[r2SCAN+rVV10] orthorhombic MgGa2SiAs4 (Pmn2_1, orthorhombic), (110) face: ionization potential = 5.31 eV
[r2SCAN+rVV10] SrThAs2 (Fd-3m), (100) surface: ionization potential = 4.07 eV
[r²SCAN] tetragonal Hf3Au4Sn4 (I-42m, tetragonal), (101) face: ionization potential = 4.49 eV
[r²SCAN] rhombohedral SrGa2N2 (R-3m, rhombohedral), (10-14) face: ionization potential = 2.70 eV